DFT results

According to DFT (r2SCAN), Pb4 Th5 (P6_3/mcm, #193) (remark: metallic, and in good metals electrons carry most of the heat) has a B/G of 1.83, a longitudinal sound velocity of 3.33 km s⁻¹, a transverse wave speed cT of 1.87 km s⁻¹, a Debye-averaged speed of sound of 2.08 km s⁻¹, a θ_Debye of 198 K and a theoretical minimum κL of 0.40 W/m-K. According to DFT (r2SCAN), Ag1 Au2 Ga2 Mg1 Y3 (Amm2, #38) has an electric field gradient Vzz at Ga of -3.30 ×10²¹ V/m², a η of the EFG at Ga of 0.42, a Ga quadrupolar coupling constant CQ (absolute value) of 13.6 MHz and a highest nuclear quadrupole resonance frequency of gallium of 7.02 MHz. At the r2SCAN+rVV10 level, CsLi2SbS4 (I-42m) shows a Li quadrupolar coupling constant CQ (absolute value) of 0.140 MHz, a highest nuclear quadrupole resonance frequency of lithium of 0.070 MHz, an electric field gradient Vzz at Sb of -2.55 ×10²¹ V/m², a η of the EFG at Sb of 0.00, a Sb quadrupolar coupling constant CQ (absolute value) of 33.5 MHz and a highest nuclear quadrupole resonance frequency of antimony of 10.1 MHz. At the r2SCAN shifted to the HSE06 gap level, I6 Ir1 K2 O18 (R-3, #148) shows a RI at 589 nm (polarization ⊥ c) of 2.18 and a refractive index for 589 nm light polarised parallel to the c-axis of 2.16.